Computed values

(101) face of alpha-cristobalite SiO2 carrying 4.9 hydroxyls per square nanometre as single silanols, surface O atom (bonded to H and Si, and to Hf of the adsorbate; level with the adsorbate-free surface's top heavy atom) beside the adsorbed product of the step Hf-O-H* + ZnEt2 → Hf-O-ZnEt* + C2H6 (earlier: HfCl4 binds at O-H and loses Cl as HCl, then H2O replaces the grafted group's Cl with OH, releasing HCl (three times)), at a coverage of 0.61/nm²; r2SCAN+rVV10 (remark: the product may have lower forms); bond length O-H: 0.97 Å; bond length O-Si: 1.67 Å; bond length O-Hf (to the adsorbate): 2.34 Å
the gas-phase reaction Zr(iPr)(OMe)3 → ZrH(OMe)3 + propene; r2SCAN-D4//PBE0-D3(BJ) (remark: not checked against measurements); reaction enthalpy at 298 K: 107.0 kJ/mol
interstitial Mo atom in organosilicate glass (SiCOH) with CH3:Si = 1:1, charge state q = +1, electron chemical potential at midgap, average over the cells' most stable sites; r2SCAN+rVV10 on r2SCAN geometries (remark: not checked against measurements; the glass is a bond-switching model); solution energy (against bulk Mo): 4.55 eV; solution energy (against a free Mo atom): -1.43 eV
amorphous In-Ga-Zn-O (In:Ga:Zn = 3:1:2), O atom (bonded to 1 In, 1 Ga and 1 Zn; to 2 In, 1 Ga and 1 Zn without the defect; 2.59 Å from the defect) at an O vacancy (charge +2; the missing O was bonded to 1 In, 2 Ga and 1 Zn; nearest metals Zn at 2.0 Å, In at 2.1 Å, Ga at 2.2 Å, Ga at 2.3 Å and In at 3.7 Å); HSE06 on r2SCAN geometries (remark: such values missed their lab check; a learned potential made the glass; includes a lasting rearrangement of the glass); quadrupole coupling C_Q of ¹⁷O: -2.84 MHz
cluster of 3 bismuth atoms on the ruthenium (0001) surface with a quarter monolayer of oxygen ordered (2×2) in hcp hollow sites, unreacted with the surface; GGA-PBEsol (remark: the same calculation in r2SCAN+rVV10 missed its lab check); energy of the heaped or upright form less the flat-lying form: 2.70 eV
the aqueous equilibrium [Hf(OH)4(H2O)2] + C2H8O7P2 ⇌ [Hf(C2H5O7P2)(OH)(H2O)3] + 2 H2O, ligand, in any protonation state: 1-hydroxyethane-1,1-diphosphonate; ωB97M-V/C-PCM//B3LYP-D4 with no outer waters (remark: not checked against measurements, and ωB97M-V/SMD's mean absolute error on binding constants is 8.1 log units); log10 of the equilibrium constant at 25 °C: 17.8
an antiparallel bilayer of PtSe2 on ZrS2 in AbC AcB stacking, sites lettered from the bottom, anions in capitals, strained to a common lattice; LDA (remark: not checked against measurements); calculated band gap: 0.29 eV
gas-phase electron-impact dissociative ionization e + TiF(NH3) → TiF⁺ + NH3 + 2e; CCSD(T)//ωB97X-D3(BJ) (remark: not checked against measurements; a ground state's spin is unsure); thermochemical threshold energy at 0 K: 7.87 eV
anatase TiO2:Al,Mo (2 Al and 1 Mo at Ti sites, 16-formula-unit cell), lowest in energy of the arrangements tried, relaxed to σij = 0, P-4m2 space group, indexed on the ideal anatase cell with a ≤ b; LDA (remark: the same calculation in PBEsol on the r2SCAN+rVV10 structure missed its lab check); optical permittivity along a: 6.44; optical permittivity along b: 6.44; optical permittivity along c: 5.99
cubic diamond (C), nearest-neighbor Al_C–O_C pair, charge-state-specific ground-state geometry; DD-r2SCAN; lowest principal value of the elastic dipole (positive if it expands the crystal) (charge +1, Fermi level at the valence band top): 23.3 eV; middle principal value of the elastic dipole (positive if it expands the crystal) (charge +1, Fermi level at the valence band top): 35.0 eV; highest principal value of the elastic dipole (positive if it expands the crystal) (charge +1, Fermi level at the valence band top): 35.0 eV
gas-phase negative ion formation via e⁻ + RuH(CO)2 → Ru(CO)2 + H⁻; B2GP-PLYP-D3(BJ)//ωB97X-D3(BJ) (remark: not checked against measurements); thermochemical threshold energy at 0 K: 1.85 eV
the gas-phase ion-pair formation e⁻ + PtOBr → PtBr⁺ + O⁻ + e⁻; CCSD(T)//ωB97X-D3(BJ) (remark: not checked against measurements; some of this molecule's thresholds have a large triples correction; a ground state's spin is unsure); thermochemical threshold energy at 0 K: 11.91 eV
single Ru adatom on the W_0.75Ni_0.25 top layer of W(110); GGA-PBEsol (remark: not checked against measurements; the added element's arrangement is assumed); hopping diffusion barrier in the easiest direction: 0.951 eV; barrier for exchange with a surface atom: 1.202 eV
a-Y2O3 on a-SiO2, O atom (bonded to 4 Y at 2.26 to 2.38 Å; 5.4 Å into the amorphous Y2O3 from the interface) in a stack; PBEsol ΔSCF on HSE06 geometries (remark: atoms' shifts narrowly missed their lab check; one small model of the interface); core-level O 1s binding-energy shift (relative to the mean line inside the amorphous Y2O3): 0.06 eV; initial-state part of the O 1s shift (relative to the mean line inside the amorphous Y2O3): 0.06 eV; final-state (screening) part of the O 1s shift (relative to the mean line inside the amorphous Y2O3): 0.00 eV
surface dissociation step CH2CNHCH* + * → CH2CNHC* + H* on Co/Si-terminated CoSi(100); rev-vdW-DF2 (remark: not checked against measurements); reaction energy (each species adsorbed separately): 0.64 eV
OH-terminated amorphous Al2O3 (7.2 OH nm⁻²), reaction O-H* + Ru(dmbd)(CO)3 → O-Ru(CO)3(dmbd·H)* (Ru(dmbd)(CO)3 = tricarbonyl(2,3-dimethylbutadiene)ruthenium), 1.11 nm² surface unit cell, gas-phase pressure of 10 Pa; transition-state theory on optB88-vdW//r2SCAN+rVV10 (remark: r2SCAN+rVV10 missed its lab check on sticking probabilities; a lower path may exist; one patch of a glass that a learned potential made; the slab has a lower form; with estimated vibrations); log10 of the rate constant of the reaction from the adsorbed state in s⁻¹ (250 °C): 1.0